formula & space group & theory & remark & result \\
\hline
AgAlGeO$_4$ & I$\bar{4}$ & AM05 & doubtful & m$_h$* (harmonic average over directions) 3.583 mₑ \\
Sr2SiO4 & I4/mmm & MACE-MPA-0 (machine-learned potential) & - & bulk modulus 129 GPa \\